TiRu2Al3 (P4/mmm), on the lattice of TiCo2Al3 by PBEsol -> basal-plane ρe-ph at 300 K 12.77 micro-ohm cm, phonon-limited resistivity along the c axis at 300 K 24.19 micro-ohm cm, electron-phonon mass enhancement parameter λ 0.434, electronic mean free path at T = 300 K 5.743 nm
WRuCo2 (P4/mmm) by PET-OMat-S (machine-learned potential) -> Voigt–Reuss–Hill shear modulus 140.8 GPa, E_VRH 356.8 GPa, elastic stiffness constant C11 379.7 GPa, elastic stiffness constant C12 227.6 GPa, elastic stiffness constant C13 177.2 GPa, elastic stiffness constant C33 380.9 GPa
IrPt5 (C2/m) by r²SCAN (remark: without LO-TO splitting) -> ω_max(Γ) 195 cm⁻¹
Y2CuNi (P4/mmm) by HSE12 (remark: without LO-TO splitting) -> ω_max(Γ) 178 cm⁻¹
CdCu2O3 (Pmmn) by HSE06 -> N(E) within ~0.4 eV of EF 0.203 states/eV per atom
CsRbIn2I6 (Cm) by PBEsol (remark: doubtful) -> electron band mass 1.17 m_e
IrSnTe (P21/c), -4.5% biaxial strain in the (001) plane, other dimensions held by r²SCAN -> average nearest-neighbour interatomic distance 2.562 angstrom, minimum first-shell distance around Te 2.550 angstrom, longest Te–X distance (X = first-shell neighbor) 2.814 angstrom
In2Ga2As3Sb (P3m1), pressurized to 1.5 GPa by SevenNet-0 (machine-learned potential) -> mean atomic volume 27.4 Å3/atom